Calculated properties

[r2SCAN with HSE06 band edges] zircon-type scandium(III) phosphate (space group I4₁/amd), Mn replacing Sc: unpaired-electron count n_unp at a net charge of +1 = 3, unpaired-electron count n_unp at a net charge of 0 = 4, unpaired-electron count n_unp at a net charge of -1 = 5
[r2SCAN+rVV10 with HSE06 band edges] AlGaSr₂Se₅ (space group Cmc2₁), Se-site vacancy, site at 0 0.28 0.02, multiplicity 4, Wyckoff letter a: unpaired-electron count n_unp at a net charge of +2 = 0.00, unpaired-electron count n_unp at a net charge of +1 = 1, unpaired-electron count n_unp at a net charge of 0 = 0.00
[r2SCAN with HSE06 band edges] Sr₃BaF₈ (space group Pm-3m), Ba interstitial: unpaired-electron count n_unp at a net charge of +2 = 0.00, unpaired-electron count n_unp at a net charge of +1 = 1, unpaired-electron count n_unp at a net charge of 0 = 2
[r2SCAN with HSE06 band edges] α-trisilicon tetranitride (space group P31c), Fe interstitial (remark: further charges may be stable): unpaired-electron count n_unp at a net charge of +2 = 4, unpaired-electron count n_unp at a net charge of +1 = 3, unpaired-electron count n_unp at a net charge of -2 = 0.00, unpaired-electron count n_unp at a net charge of -4 = 0.00
[r2SCAN with HSE06 band edges] ZnLa₂BaO₅ (space group I4/mcm), Li replacing Zn: unpaired-electron count n_unp at a net charge of +1 = 0.00, unpaired-electron count n_unp at a net charge of 0 = 1, unpaired-electron count n_unp at a net charge of -1 = 0.00
[r2SCAN with HSE06 band edges] Li2PdO2 (space group Immm), Mg on Li's site (remark: further charges may be stable): unpaired-electron count n_unp at a net charge of +1 = 0.00, unpaired-electron count n_unp at a net charge of 0 = 1
[r2SCAN with HSE06 band edges] kesterite ZnAg₂GeS₄ (space group I-4), vanadium replacing Zn: unpaired-electron count n_unp at a net charge of +2 = 1, unpaired-electron count n_unp at a net charge of +1 = 2, unpaired-electron count n_unp at a net charge of 0 = 3
[r2SCAN with HSE06 band edges] Mg₆SeS₅ (space group C2/m), Se-site vacancy: unpaired-electron count n_unp at a net charge of +2 = 0.00, unpaired-electron count n_unp at a net charge of +1 = 1, unpaired-electron count n_unp at a net charge of 0 = 0.00
[r2SCAN+rVV10 with HSE06 band edges] Cs2GeCl6 (space group Fm-3m), Ga on Ge's site: unpaired-electron count n_unp at a net charge of +1 = 0.00, unpaired-electron count n_unp at a net charge of 0 = 1, unpaired-electron count n_unp at a net charge of -1 = 0.00
[r2SCAN+rVV10 with HSE06 band edges] Sr₅P₈ (space group C2/m), Se replacing P, 4i Wyckoff site with reduced coordinates (0.29, 0, 0.74): unpaired-electron count n_unp at a net charge of +1 = 0.00, unpaired-electron count n_unp at a net charge of 0 = 1, unpaired-electron count n_unp at a net charge of -1 = 0.00
[r2SCAN+rVV10 with HSE06 band edges] Zn₂Rb₂AsP (space group P-6m2), C replacing As: unpaired-electron count n_unp at a net charge of 0 = 1, unpaired-electron count n_unp at a net charge of -1 = 0.00
[r2SCAN with HSE06 band edges] Li₂O₂ (dilithium peroxide) (space group C2/m), F replacing O (remark: further charges may be stable): unpaired-electron count n_unp at a net charge of 0 = 1, unpaired-electron count n_unp at a net charge of -1 = 0.00
[r2SCAN with HSE06 band edges] Y₄N₂S₃ (space group Pnnm), Zr replacing Y, 4g site at (0.21, 0.44, 0) (remark: further charges may be stable): unpaired-electron count n_unp at a net charge of +1 = 0.00, unpaired-electron count n_unp at a net charge of 0 = 1
[r2SCAN with HSE06 band edges] Au2(Se2O5)(SeO3)2 (space group C2/c), interstitial Au (remark: further charges may be stable): unpaired-electron count n_unp at a net charge of +3 = 0.00, unpaired-electron count n_unp at a net charge of +2 = 1, unpaired-electron count n_unp at a net charge of +1 = 0.00
[r2SCAN with HSE06 band edges] beta-tin(II) tetraborate, Sn interstitial (remark: further charges may be stable): unpaired-electron count n_unp at a net charge of +4 = 0.00, unpaired-electron count n_unp at a net charge of +2 = 0.00, unpaired-electron count n_unp at a net charge of +1 = 1, unpaired-electron count n_unp at a net charge of 0 = 0.00
[r2SCAN with HSE06 band edges] ZnRhF5 (space group C2/c), interstitial H: unpaired-electron count n_unp at a net charge of +1 = 0.00, unpaired-electron count n_unp at a net charge of 0 = 1, unpaired-electron count n_unp at a net charge of -1 = 0.00